Calculations on orthorhombic Ca₂Pd₂Ag (space group Immm) with HSE06 hybrid DFT (remark: doubtful: it includes the strain energy of another functional's geometry) yield a formation energy of -0.7 eV per atom. Calculations on tetragonal Mg₈Ir₂MnCu (space group P422) with HSE06 hybrid DFT (remark: not the ground state) yield a calculated band gap of 0.0 eV. With r2SCAN meta-GGA, we obtain for trigonal In₂B₂AsP₃ (space group P3m1) a formation energy of 0.0 eV per atom. Calculations on hexagonal CaPdO₃ (space group P6₃22) with HSE06 hybrid DFT yield a calculated band gap of 3.5 eV. Calculations on tetragonal La₃Hg₂ (space group I4/mmm) with HSEsol (remark: without LO-TO splitting) yield a highest zone-center phonon of 87 cm⁻¹. Calculations on monoclinic In₃GaN₂As₂ (space group Cm) (biaxially strained by +1% in the (010) plane) with DFT (PBEsol) (remark: without LO-TO splitting) yield a highest zone-center phonon of 515 cm⁻¹. Calculations on tetragonal Rb₂SeCl₄Br₂ (space group I4/mmm) with DFT (PBEsol) yield an electron effective mass of 0.45 electron masses. Calculations on rhombohedral Pb₄CdSTe₄ (space group R3m) with DFT (PBEsol) yield a lattice constant a of 4.420 Å, a lattice constant c of 53.86 Å, a density of 8.110 g/cm³ and a mean distance to the nearest neighbour of 3.078 Å. With r2SCAN meta-GGA, we obtain for trigonal Zr₃WIn₂C₂ (space group P3m1) a density of 8.557 g/cm³, a mean distance to the nearest neighbour of 2.450 Å, a lattice constant a of 3.294 Å, a lattice constant c of 14.69 Å and a mean distance from the W site to its 3 nearest neighbours of 2.169 Å. Calculations on trigonal CsInCdBr₆ (space group P312) with r2SCAN meta-GGA (remark: without LO-TO splitting) yield a highest zone-center phonon of 186 cm⁻¹. With r2SCAN meta-GGA, we obtain for orthorhombic Sn₂CN₄ (space group Aea2) a formation energy of 0.3 eV per atom. Calculations on orthorhombic SrPdH₄ (space group Immm) (sheared by +4.5% between the [001] and [100] axes) with HSE06 hybrid DFT yield a calculated smallest direct gap of 3.271 eV, an energy relative to the unstrained cell of 0.643 meV/atom and a shear stress of 0.371 GPa.